DFT results

| Compound | Symmetry | Theory | Result |
|---|---|---|---|
| CsCl-type PdLi | Pm-3m | hybrid DFT (HSE06) | D(E) averaged from about 0.2 eV below to about 0.2 eV above E_F 0.189 states/eV per atom; mean carrier speed at the Fermi energy 11.40 10⁵ m/s |
| AlScGa intermetallic | P6_3/mmc, hexagonal | DFT (r2SCAN) | volume 17.9 Å^3/atom |